{"compound": "AgSr", "space_group": "Pnma, no. 62", "system": "r2SCAN structure, axes b < c < a", "method": "LAK", "G/A (ballistic) across (001) [×10¹⁵ S/m²]": 0.270, "G/A (ballistic) across (100) [×10¹⁵ S/m²]": 0.341, "G/A (ballistic) across (010) [×10¹⁵ S/m²]": 0.366, "G/A (ballistic) across (110) [×10¹⁵ S/m²]": 0.390, "G/A (ballistic) across (101) [×10¹⁵ S/m²]": 0.282, "G/A (ballistic) across (011) [×10¹⁵ S/m²]": 0.341}
{"compound": "GeLuRu", "space_group": "Pnma, no. 62", "system": "r2SCAN structure, axes b < a < c", "method": "LAK", "G/A (ballistic) across (111) [×10¹⁵ S/m²]": 0.561}